Computed values

| Compound | System | Method | Remark | ¹⁷O quadrupole coupling C_Q (eQV_zz/h) [MHz] |
|---|---|---|---|---|
| a-InGaZnO4 model prepared by cooling at 270 K/ps | O atom (bonded to 1 In, 1 Ga and 2 Zn; 3.63 Å from the defect) at an O vacancy (charge 0; the missing O was bonded to 2 In and 1 Ga; nearest metals Ga at 1.1 Å, In at 2.0 Å, In at 3.0 Å, Zn at 3.2 Å and In at 3.6 Å) | LAK on r2SCAN geometries | such values missed their lab check; a learned potential made the glass; includes a lasting rearrangement of the glass; the sign means little, as η is near 1 | 2.69 |
| amorphous In-Ga-Zn oxide (In:Ga:Zn = 1:3:2) | O atom (bonded to 2 Ga and 1 Zn at 1.86 to 1.96 Å), defect-free, quenched sample 5 | r2SCAN with semicore states | such values missed their lab check; a learned potential made the glass | 4.92 |